Simulation summary

1. Zn4CdS4Te [#160], +1% equibiaxial strain in (0001): DFT-PBE lattice parameter a 4.059 Å, cell length c 49.26 Å, crystal density 4.463 g cm⁻³, ⟨d_NN⟩ 2.413 Å, shortest bond length from Zn to its first coordination sphere 2.346 Å, largest Zn–ligand distance in the first coordination shell 2.661 Å
2. MoVS2Se2 [#156]: PBE+D3(BJ) lattice parameter a 3.214 Å, cell length c 12.13 Å, crystal density 5.645 g cm⁻³, ⟨d_NN⟩ 2.415 Å, shortest bond length from V to its first coordination sphere 2.339 Å, largest V–ligand distance in the first coordination shell 2.487 Å
3. Al5BN6 [P3m1]: DFT-r2SCAN lattice parameter a 3.032 Å, cell length c 14.62 Å, crystal density 3.278 g cm⁻³, ⟨d_NN⟩ 1.801 Å
4. GeSi7 [#146], -1.5% equibiaxial strain in (0001): DFT-PBEsol lattice parameter a 9.272 Å, cell length c 5.801 Å, crystal density 3.106 g cm⁻³, ⟨d_NN⟩ 2.346 Å, shortest bond length from Ge to its first coordination sphere 2.398 Å, largest Ge–ligand distance in the first coordination shell 2.403 Å
5. NbTi2N3 [#164], +1.2% equibiaxial strain in (0001): DFT-PBE lattice parameter a 3.071 Å, cell length c 7.434 Å, crystal density 6.307 g cm⁻³, ⟨d_NN⟩ 2.146 Å, shortest bond length from N to its first coordination sphere 2.129 Å, largest N–ligand distance in the first coordination shell 2.210 Å
6. SnSi5C3Ge3 [#156]: DFT-PBE lattice parameter a 3.584 Å, cell length c 18.03 Å, crystal density 4.247 g cm⁻³, ⟨d_NN⟩ 2.082 Å, shortest bond length from C to its first coordination sphere 1.891 Å, largest C–ligand distance in the first coordination shell 2.139 Å
7. SnSi3O8 [#65]: DFT-PBEsol lattice parameter a 6.040 Å, unit cell dimension b 6.222 Å, cell length c 5.673 Å, crystal density 5.156 g cm⁻³, ⟨d_NN⟩ 1.809 Å, shortest bond length from Si to its first coordination sphere 1.766 Å
8. Al5GaP6 [#8], +1% equibiaxial strain in (100): DFT-PBEsol lattice parameter a 16.69 Å, unit cell dimension b 3.905 Å, cell length c 7.808 Å, crystal density 2.622 g cm⁻³, ⟨d_NN⟩ 2.373 Å, shortest bond length from Al to its first coordination sphere 2.373 Å
9. CsCl-type ruthenium monosilicide: DFT-PBEsol lattice parameter a 2.915 Å, crystal density 8.660 g cm⁻³, ⟨d_NN⟩ 2.524 Å, shortest bond length from Si to its first coordination sphere 2.524 Å, largest Si–ligand distance in the first coordination shell 2.524 Å [measured: a = 2.9 Å (α, CsCl type), density = 8.5 g/cm³ (β, B2)]
10. Mo2WHfN4 [#156], at p = 10 GPa: DFT-r2SCAN lattice parameter a 2.862 Å, cell length c 11.45 Å, crystal density 12.48 g cm⁻³, ⟨d_NN⟩ 2.172 Å, shortest bond length from W to its first coordination sphere 2.167 Å, largest W–ligand distance in the first coordination shell 2.173 Å
11. WTeMo2O12 [Cm], -1.5% biaxial strain in the (001) plane: DFT-PBEsol lattice parameter a 10.53 Å, unit cell dimension b 10.53 Å, cell length c 3.901 Å, crystal density 5.337 g cm⁻³, ⟨d_NN⟩ 1.808 Å, shortest bond length from W to its first coordination sphere 1.774 Å
12. ZnMg4O5 [#139]: DFT-PBEsol lattice parameter a 2.990 Å, cell length c 21.12 Å, crystal density 4.269 g cm⁻³, ⟨d_NN⟩ 2.103 Å